Computed values

Q: What does PBEsol give for Zn₂RuY (I4/mmm, #139)?
A: The c13 is 98.58 GPa, the c33 is 149.5 GPa, the c44 is 56.75 GPa, the isotropically averaged Drude plasma energy is 4.874 eV, the Drude ħω_p (ab-plane component) is 5.173 eV and the ħω_p,c is 4.213 eV.

Task: estimate the PBEsol result for V₄TaZr (F4̄3m, #216).
Answer: near-Fermi-level density of states (DOS, window half-width ≈ 0.2 eV) 1.699 states/eV per atom, VRH shear modulus G 16.60 GPa, Hill-averaged Young's modulus 48.30 GPa, c11 200.9 GPa, c12 168.7 GPa and c44 16.91 GPa

Q: What does r2SCAN give for MgAg2SiTe4 (I-42m)?
A: The formation enthalpy is -0.33 eV atom⁻¹.

Q: What does PBEsol+D3(BJ) give for In4AlPSb4 (R3m)?
A: The calculated E_gap is 0.00 eV.

Task: estimate the rMGGAC result for YSeF (P6₃mc, #186).
Answer: electron effective mass m* 1.20 mₑ

Task: estimate the PBEsol result for BiYSr₂O₆ (C2/m, #12).
Answer: formation enthalpy -2.51 eV atom⁻¹

Task: estimate the MACE-MPA-0 (machine-learned potential) result for ordered Ga₀.₅Al₁.₅NP (P3m1, #156) (+3% biaxial strain in the (0001) plane).
Answer: atomic volume 16.2 Å^3/atom

Q: What does optPBE-vdW give for Al₂GaIn₃N₆ (P3m1, #156) (+1.2% biaxial strain in the (0001) plane)?
A: The E_strain is 3.335 meV atom⁻¹ and the average in-plane stress (tensile positive) is 3.350 GPa.